At the PBEsol+D3(BJ) level, ordered Hg0.25Mg0.75Te (P-43m, cubic) shows a calculated band gap of 1.10 eV.

According to HSE06, PbTiF6 (Fm-3m) (+3% uniaxial strain along [001], other dimensions held) has a calculated band gap of 5.62 eV.

At the HSE06+D3(BJ) level, rhombohedral Bi2Se3 (R-3m, rhombohedral) (+2.4% [11-20] uniaxial strain) shows a calculated band gap of 0.51 eV. In the lab, unstrained Bi2Se3 (R-3m) shows a band gap of 0.3 eV (298 K).

At the HISS+SOC level, S3Si2 (R-3m, rhombohedral) shows a calculated band gap of 0.00 eV.